Computed values

[r2SCAN] Al4TiO8 (C2/m): largest principal value of the r2SCAN BTE lattice thermal conductivity tensor at 600 K = 14.28 W/mK
[r2SCAN] SnSe2 (Fd-3m), temperature: 600: largest principal value of the r2SCAN BTE lattice thermal conductivity tensor at 600 K = 1.87 W/mK, isotope-pure κ_ph at T = 600 K, averaged over directions (BTE, r2SCAN) = 1.88 W/mK, 4ph scattering rate Γ_4ph normalised by the total rate for heat-carrying modes at 600 K (BTE with r2SCAN force constants) = 8.9 %, Λ_50 at 600 K (phonon BTE, r2SCAN) = 30.0 nm, a-axis lattice thermal conductivity at 600 K (r2SCAN, phonon BTE) = 1.87 W/mK, lattice contribution to the thermal conductivity along b at 600 K (Boltzmann transport, r2SCAN meta-GGA) = 1.87 W/mK
[r2SCAN] SrDy2O4 (Pnma): largest principal value of the r2SCAN BTE lattice thermal conductivity tensor at 600 K = 3.63 W/mK